DFT results

| formula | symmetry | case | functional | largest shift of a host atom [Å] |
|---|---|---|---|---|
| Ag₃Cu₅O₄ | #8 | neutral point defect Vac_{O} (next to 2 Cu), 24 atoms/cell | DFT-PBEsol | 0.474 |
| MgZn₃O₄ | #215 | neutral point defect Cuᵢ, 32 atoms/cell | DFT-PBE | 0.826 |
| AlB2-type yttrium diboride | #191 | neutral point defect Cᵢ, biaxially strained by -1% in the (0001) plane, cell of 36 atoms | DFT-PBE | 0.464 |
| AlB2-type tantalum diboride | #191 | neutral point defect Hᵢ, biaxially strained by +0.75% in the (0001) plane, cell of 24 atoms | DFT-PBE | 0.069 |
| PbGeSi14 | P-42m | neutral Si interstitial, 32-atom cell | DFT-PBEsol | 2.254 |
| Na₂NBr | #187 | neutral point defect Heᵢ, 32 atoms/cell | DFT-PBEsol | 0.047 |
| Ga₃AlN₄ | #156 | neutral point defect Liᵢ, biaxially strained by +3% in the (0001) plane, cell of 32 atoms | DFT-PBEsol | 0.109 |
| K2S | Fm-3m | neutral Li interstitial, 24-atom cell | DFT-PBEsol | 2.636 |
| La₃AgSiS₇ | #173 | neutral point defect Arᵢ, 24 atoms/cell | DFT (r2SCAN) | 0.899 |
| Chevrel-phase lanthanum molybdenum sulfide | - | neutral point defect Sᵢ, 30 atoms/cell | DFT-PBE | 0.665 |
| diamond cubic Si | Fd-3m | neutral H interstitial, 32-atom cell | DFT-PBEsol | 0.437 |
| Ta₆O | #12 | neutral point defect Nᵢ, 28 atoms/cell | DFT-PBEsol | 0.241 |
| Al₇Te₁₀ | #155 | neutral point defect Liᵢ, 34 atoms/cell | DFT-PBEsol | 0.281 |
| RbMgH3 | Pm-3m | neutral Mg interstitial, 40-atom cell | DFT-PBEsol | 1.183 |
| Cd4SSe3 | P3m1 | neutral S interstitial, 32-atom cell | DFT (r2SCAN) | 1.213 |
| W₃MoS₄Se₄ | #1 | neutral point defect Seᵢ, 24 atoms/cell | PBE+D3(BJ) | 1.784 |
| In₂GaAs₃ | #156 | neutral point defect Hᵢ, 24 atoms/cell | DFT (r2SCAN) | 0.461 |
| 2H-tungsten(IV) selenide | - | neutral point defect Oᵢ, 24 atoms/cell | PBE+D3(BJ) | 0.097 |
| rock-salt TiN | Fm-3m | neutral N interstitial, 32-atom cell | DFT-PBEsol | 0.642 |
| face-centered cubic platinum | - | neutral point defect Nᵢ, 27 atoms/cell | DFT (r2SCAN) | 0.184 |
| Ru₂PSb | #31 | neutral point defect Pᵢ, 32 atoms/cell | DFT-PBE | 0.849 |
| Fe₃N (triiron nitride) | #182 | neutral point defect Cᵢ, 24 atoms/cell | DFT-PBEsol | 0.077 |
| Ga₂AlSb₃ | #156 | neutral point defect Alᵢ, 24 atoms/cell | DFT-PBE | 2.639 |
| Ag₄SSe | #38 | neutral point defect Cuᵢ, 24 atoms/cell | DFT-PBE | 1.135 |